* thallium praseodymium terbium sulfide (Tl₃Pr₂TbS₆) (space group C2/m, no. 12): r²SCAN+rVV10 average net Bader charge per Tl atom 0.61 e, average net Bader charge per Pr atom 1.95 e, average net Bader charge per Tb atom 1.94 e, average net Bader charge per S atom -1.28 e